Simulation summary

Q: What does HSE06 give for Y3MoO6 (R-3) (+3% biaxial strain in the (10-10) plane, other dimensions held) (remark: doubtful: a missing or small moment may come from starting with too little spin, or none)?
A: The computed minimum direct band gap is 1.254 eV.

Task: estimate the MACE-MPA-0 (machine-learned potential) result for Co6PtPd (P4/mmm) (+3.6% uniaxial strain along [110]).
Answer: cell volume per atom 12.4 A^3/atom

Q: What does SevenNet-l3i5 (machine-learned potential) give for ordered CuIn0.5Al0.5O2 (P2/m, #10) (remark: without LO-TO splitting)?
A: The top zone-centre optical mode is 700 cm⁻¹.

Task: estimate the rev-vdW-DF2 result for Ge4NiPdPt6 (Pm, #6) (remark: doubtful: it includes the strain energy of another functional's geometry).
Answer: formation energy -0.34 eV atom⁻¹

Q: What does r2SCAN give for SrZnBiF (P4/nmm)?
A: The formation energy is -1.85 eV atom⁻¹.

Q: What does r²SCAN+rVV10 give for NiRu6Al (P4/mmm)?
A: The cell volume per atom is 13.1 A^3/atom.

Q: What does PET-OMat-S (machine-learned potential) give for AsAuSr (P6_3/mmc, #194) (at the lattice parameters of SrAuP)?
A: The K_0 is 77 GPa.

Q: What does SCAN0 give for H2Ra2S (I4/mmm, #139)?
A: The strong-absorption onset (α = 10 μm⁻¹) is 4.996 eV, the reflectivity at 589 nm is 11.71 %, the real part of the complex refractive index at 589 nm is 2.041, the k at 589 nm is 0.000, the real part of the complex refractive index at 193 nm is 2.707 and the k at 193 nm is 0.869.